Computed values

1. Si(110) with hydrogen termination, reaction GeCl4(g) + H* → GeCl3* + HCl(g) (exchange with a surface group; the two bonds swap partners) at a surface Si atom, 1.25 nm² cell: r2SCAN+rVV10 (remark: its k-points omit Γ, so the gap may be too wide) pre-reaction HOMO level of the slab relative to E_vac -5.30 eV, slab ε_LUMO referenced to the vacuum level (before reaction) -3.23 eV, post-reaction HOMO level of the slab relative to E_vac (any gaseous by-product removed) -6.01 eV
2. β-phase Si3N4 (0001) surface functionalized with NH2 at 6.0 groups/nm² and NH at 6.0 groups/nm², etch step (*N)2(*NH)SiF + HF(g) → (*N)2SiF2···*NH2 (HF adding across the Si-N back bond (to *NH); biaxially strained by +2%), 1.56 nm² cell: r2SCAN+rVV10 E_HOMO (slab, before reaction, vs. vacuum) -4.48 eV, position of the slab's lowest empty level prior to reaction, with the vacuum level set to zero -0.55 eV, μ⊥(TS) − μ⊥(initial surface) per cell, positive toward the vacuum -0.29 e Å